First-principles data

* LaRh6Si4 (space group P-6m2): DFT-r2SCAN net moment 0.0 μB/atom